DFT results

Within N12, SiGeS2Se2 [P21] (remark: doubtful: it includes the strain energy of another functional's geometry) is found to have a mixing energy relative to SiSSe and GeSSe in the P21/c structure of -1.83 meV per atom. Sb_Sn (site 1 of 2) in GdRu4Sn6 [I-42m] (8.33% Sb) was studied in hybrid DFT (HSE06), where its density of states within about 0.4 eV of the Fermi energy equals 0.372 states/eV per atom, its spin polarisation near the Fermi level equals -1.80 %, its total spin moment per cell equals 14.2 μ_B and its largest single-site spin moment (m_max) equals 7.133 μ_B. Within r2SCAN+D3(BJ)-ATM, V_Cl (q = 0) (1-fold site) in a sheet of silver tetrachloroaurate (36-atom cell) is found to have a CBM depth below vacuum of 6.08 eV. V_Mo (q = 0) (next to 6 Nb and 2 Ta) in ordered Ta0.25Nb0.75Mo [Pmmm] (32-atom cell) was studied in HSEsol, where its density of states within about 0.4 eV of the Fermi energy equals 0.657 states/eV per atom. Within SevenNet-l3i5 (machine-learned potential), Cs2TlMnCl6 [Fm-3m] is found to have an average volume per atom of 32.3 Å³ per atom. Within DFT (r2SCAN), Fe5Co6Si [Immm] is found to have a unit-cell edge length a of 4.001 angstrom, a lattice constant b of 5.638 angstrom and a cell length c of 12.02 angstrom. Within DD-r2SCANH, Ag4TeO4S [P2_13] is found to have a calculated largest energy gap near the Fermi level of 2.243 eV and a calculated HOMO-LUMO gap of 2.243 eV. Within DFT (PBEsol), Fe3Pd4Co [I4/mmm] is found to have an average volume per atom of 13.1 Å³ per atom. A neutral H interstitial in post-perovskite NaZnF3 [Cmcm] (30-atom cell) was studied in DFT (PBEsol) (remark: doubtful), where its total spin moment per cell equals 0.193 μ_B and its largest single-site spin moment (m_max) equals 0.032 μ_B. Within DFT (PBEsol), the (100) face of Cs2MoOBr5 [I4mm] (3.7 Å film) is found to have a largest single-site spin moment (m_max) of 0.434 μ_B. The (11-20) face of lutetium oxyselenide [P-3m1] (5.6 Å film) was studied in DFT (PBEsol), where its CBM depth below vacuum equals 2.71 eV. Al_Si in Hg4SiSe6 [Cc] (1 in 4) was studied in hybrid DFT (HSE06) (remark: doubtful: a missing or small moment may come from starting with too little spin, or none), where its substitution energy equals 0.42 eV. Within DFT (PBEsol), Pt4Ni3Pd3Cu2 [I4/mmm] is found to have a density of states within about 0.4 eV of the Fermi energy of 1.362 states/eV per atom, a spin polarisation near the Fermi level of -28.40 %, a Voigt–Reuss–Hill shear modulus of 76.21 GPa, a modulus of elasticity (Hill average) of 205.2 GPa, a frequency of the highest optical mode at Γ in the computed cell of 248.3 1/cm and a largest single-site spin moment (m_max) of 0.801 μ_B. Within r2SCAN+D3(BJ), a sheet of MoReS3Se [P2/m] (4 layers) is found to have a cleavage energy of 0.53 J/m^2. HfZr6N7 [C2/m] was studied in r2SCAN+D3(BJ)-ATM+SOC, where its density of states within about 0.4 eV of the Fermi energy equals 0.304 states/eV per atom. Fe2InGa3Se8 [C2] was studied in DFT (PBEsol), where its density of states within about 0.4 eV of the Fermi energy equals 0.384 states/eV per atom, its spin polarisation near the Fermi level equals -87.68 %, its largest single-site spin moment (m_max) equals 3.171 μ_B and its mixing energy relative to FeIn2Se4 and FeGa2Se4 in the I-42m structure equals 3.375 meV per atom. Within HISS, SnGe5 [Cmc2_1] is found to have a calculated bandgap energy of 0.57 eV. Mg2AuGaSe4 [I-42m] was studied in SG4, where its me* equals 0.10 m_e. ordered Sn0.5Si0.1Ge0.4 [Cm] was studied in hybrid DFT (HSE06) (remark: doubtful: it includes the strain energy of another functional's geometry), where its ΔEf equals 0.09 eV/atom. The (100) surface of SrCo2Ga2 [P4/nmm] (4.2 Å film) was studied in DFT (r2SCAN), where its net magnetic moment μ equals 0.49 Bohr magnetons per atom. Within BLYP, the (100) face of SrMnSb2 [P4/nmm] (8.7 Å film) (remark: not the ground state) is found to have a net magnetic moment μ of 0.62 Bohr magnetons per atom. Within HSEsol, stannite Cu2ZnGeS4 [I-42m] is found to have a calculated largest energy gap near the Fermi level of 1.655 eV and a calculated HOMO-LUMO gap of 1.655 eV. In experiments on it, the band gap is 2.25 eV (stannite, 300 K, direct). Within hybrid DFT (HSE06), In8MgSe7 [Cm] (close pair) (remark: doubtful: it includes the strain energy of another functional's geometry) is found to have a binding energy Eb of the defect pair (negative for attraction) of -1.294 eV. La4Zn4Si3Ge [C2] was studied in MACE-MPA-0 (machine-learned potential), where its incompressibility equals 69 GPa. As_S in Sc2CS [P6_3/mmc] (1 in 8) was studied in hybrid DFT (HSE06), where its substitution energy equals 3.01 eV. Within DFT (r2SCAN), V_Sn (q = 0) in Pt4GaSn [P4/mmm] (24-atom cell) is found to have an average outward displacement of the defect's nearest neighbors of -0.087 angstrom and a greatest distance moved by any host atom of 0.087 angstrom. The (001) face of MoCo2 [Cmcm] (8.2 Å film) was studied in WC, where its net magnetic moment μ equals 0.27 Bohr magnetons per atom. Pb2Sn2Te3Se [Cm] was studied in r2SCAN+rVV10, where its me* equals 0.21 m_e. Within DFT (PBEsol), Ti_Nb (site 2 of 2) in Zr3Nb2MoN6 [P3m1] (1 in 8) is found to have a substitution energy of -0.93 eV. Within DFT (r2SCAN), Se_Zn in chalcopyrite zinc tin diarsenide (1 in 10) (remark: doubtful) is found to have a substitution energy of 2.51 eV. CuGePSe [R3m] was studied in DFT (LDA), where its density of states within about 0.2 eV of the Fermi energy equals 0.189 states/eV per atom and its average electron speed at the Fermi level equals 4.114 10⁵ m/s. The (100) face of CuMnBiSe3 [P2_1/m] (15.1 Å film) was studied in r2SCAN+rVV10 (remark: not the ground state), where its largest single-site spin moment (m_max) equals 4.447 μ_B.